{"compound": "tetragonal TiV5Sb2", "space_group": "P-4m2", "system": "neutral vanadium antisite on the titanium site, supercell of 32 atoms", "method": "GGA-PBEsol", "mean density of states in a window of roughly ±0.4 eV centred on EF [states/eV per atom]": 1.069}
{"compound": "tetragonal Sm2BiO2", "space_group": "I4/mmm", "system": "(101) facet, 11.3 Å thick film", "method": "GGA-PBEsol", "surface formation energy [J/m2]": 0.70}
{"compound": "LT-TiPtGe", "system": "ruthenium substitutional on titanium (Ru_{Ti}), 1 out of 8", "method": "LDA", "remark": "doubtful: it includes the strain energy of another functional's geometry", "substitution energy E_sub [eV]": 4.53}
{"compound": "TaNb3O8", "space_group": "Immm", "system": "(001) surface, 7.0 Å film", "method": "r²SCAN", "remark": "doubtful: the cell may not be fully relaxed", "film thickness t from the outermost nuclear positions [angstrom]": 6.914, "shortest nearest-neighbor distance [angstrom]": 1.847}
{"compound": "SrY3In2", "space_group": "Pmc21", "system": "(110) surface, 4.7 Å film", "method": "GGA-PBEsol", "computed band gap [eV]": 0.00}
{"compound": "SrScP", "space_group": "P4/nmm", "system": "(100) surface, 4.2 Å film", "method": "r²SCAN", "E_vac − EF [eV]": 3.14}
{"compound": "LiAg2PSe4", "space_group": "I-42m", "method": "M06-SX", "median optical excitation energy [eV]": 5.887}
{"compound": "tetragonal Pt3Al", "space_group": "P4/mbm", "method": "HSE", "mean density of states in a window of roughly ±0.4 eV centred on EF [states/eV per atom]": 0.418}